{"compound": "SnFe8Zr3", "space_group": "P-4m2", "method": "r2SCAN", "√⟨v_F²⟩ [10⁵ m/s]": 2.58, "difference in squared plasma frequency (majority spin minus minority spin) [eV²]": 0.7}
{"compound": "CoFeZr", "space_group": "Imma", "method": "r2SCAN", "√⟨v_F²⟩ [10⁵ m/s]": 3.06, "difference in squared plasma frequency (majority spin minus minority spin) [eV²]": 3.3}
{"compound": "Ti4AlN5", "space_group": "P4/nmm", "method": "r2SCAN", "√⟨v_F²⟩ [10⁵ m/s]": 6.11, "intermediate-to-minimum plasma frequency ratio": 8.6}
{"compound": "Th5Ge3", "space_group": "P63/mcm", "method": "r2SCAN", "√⟨v_F²⟩ [10⁵ m/s]": 3.93}
{"compound": "Ga5FeSc", "space_group": "P4/mmm", "method": "r2SCAN", "√⟨v_F²⟩ [10⁵ m/s]": 4.95}
{"compound": "CrZrSi", "space_group": "Pnma", "method": "r2SCAN", "√⟨v_F²⟩ [10⁵ m/s]": 2.80}
{"compound": "Mn3GeC", "space_group": "Pm-3m", "method": "r2SCAN", "√⟨v_F²⟩ [10⁵ m/s]": 2.40}
{"compound": "AlAu2Mg", "space_group": "Fm-3m", "method": "r2SCAN", "√⟨v_F²⟩ [10⁵ m/s]": 13.89}
{"compound": "Rh3K2S6", "space_group": "P-31m", "method": "r2SCAN", "√⟨v_F²⟩ [10⁵ m/s]": 1.59, "intermediate-to-minimum plasma frequency ratio": 1.4}
{"compound": "GaIr2Si", "space_group": "Fm-3m", "method": "r2SCAN", "√⟨v_F²⟩ [10⁵ m/s]": 7.54}
{"compound": "Ru2Lu3Ge3", "space_group": "Cmcm", "method": "r2SCAN", "√⟨v_F²⟩ [10⁵ m/s]": 3.40}
{"compound": "CuNi2Ti", "space_group": "Pmmn", "method": "r2SCAN", "√⟨v_F²⟩ [10⁵ m/s]": 3.97}
{"compound": "ThB12", "space_group": "Fm-3m", "method": "r2SCAN", "√⟨v_F²⟩ [10⁵ m/s]": 9.80}
{"compound": "Ti2TaSi", "space_group": "I-4", "method": "r2SCAN", "√⟨v_F²⟩ [10⁵ m/s]": 1.55}
{"compound": "AlGa2Rh", "space_group": "P42/mnm", "method": "r2SCAN", "√⟨v_F²⟩ [10⁵ m/s]": 4.00}
{"compound": "Pt3RuCsP2", "space_group": "Amm2", "method": "r2SCAN", "√⟨v_F²⟩ [10⁵ m/s]": 2.78, "intermediate-to-minimum plasma frequency ratio": 4.4}
{"compound": "CuCaI", "space_group": "P-3m1", "method": "r2SCAN", "√⟨v_F²⟩ [10⁵ m/s]": 6.34, "r2SCAN plasma frequency anisotropy ωp,max − ωp,min [eV]": 2.48}
{"compound": "GaNiNb4", "space_group": "P4/mcc", "method": "r2SCAN", "√⟨v_F²⟩ [10⁵ m/s]": 2.20}
{"compound": "PbTlPd3S2", "space_group": "R-3m", "method": "r2SCAN", "√⟨v_F²⟩ [10⁵ m/s]": 2.97, "intermediate-to-minimum plasma frequency ratio": 1.0}
{"compound": "OsSc3Y3Te2", "space_group": "P-62m", "method": "r2SCAN", "√⟨v_F²⟩ [10⁵ m/s]": 1.82, "ωp,max/ωp,min": 1.51}
{"compound": "AlCu2Li", "space_group": "Fm-3m", "method": "r2SCAN", "√⟨v_F²⟩ [10⁵ m/s]": 11.76}
{"compound": "SnPdCa", "space_group": "Pnma", "method": "r2SCAN", "√⟨v_F²⟩ [10⁵ m/s]": 5.99, "ωp,max/ωp,min": 1.28}
{"compound": "Cr2VC2", "space_group": "Cmcm", "method": "r2SCAN", "√⟨v_F²⟩ [10⁵ m/s]": 2.13}
{"compound": "Fe6CN2", "space_group": "C2/m", "method": "r2SCAN", "√⟨v_F²⟩ [10⁵ m/s]": 2.26, "difference in squared plasma frequency (majority spin minus minority spin) [eV²]": -0.8}